At the r2SCANh level, Ca7MgSi4 [P-43m] (remark: doubtful: it includes the strain energy of another functional's geometry) shows an alloy formation enthalpy from the Fm-3m parent compounds Mg₂Si and Ca₂Si of 20.46 meV per atom.